## Ga on Pd's site in amorphous Pd80Si20, mean over sites
RPBE on r2SCAN geometries results
remark: not checked against measurements; a learned potential made the glass; only 1 site gave a value; sites were chosen for an easy hop of the host's atom
binding energy to a neighbouring Pd vacancy (positive if they attract): 0.04 eV